Calculated properties

[DFT (r2SCAN)] Cd2Zr3O8 [C2/m], -2.4% uniaxial strain along [001], other dimensions held (remark: without LO-TO splitting): top optical phonon = 676 cm-1
[PET-OMAD-S (machine-learned potential)] alpha-OsP4 [P2_1/c] (remark: without LO-TO splitting): top optical phonon = 504 cm-1
[PET-OMat-S (machine-learned potential)] TiNb2Ru [F-43m], at 9 GPa (remark: without LO-TO splitting): top optical phonon = 260 cm-1
[DFT (PBEsol)] Al2BAs3 [I-4m2], -0.75% biaxial strain in the (001) plane (remark: without LO-TO splitting): top optical phonon = 585 cm-1